First-principles data

Task: estimate the r2SCAN+rVV10 result for the reaction SiH4 → SiH3* + H* (dissociative adsorption) on pristine Au(111) surface (1.16 nm² supercell).
Answer: Si-H distance at the transition state (a bond that the reaction breaks) 2.05 Å and lower bound on the transition state's imaginary frequency 335 cm-1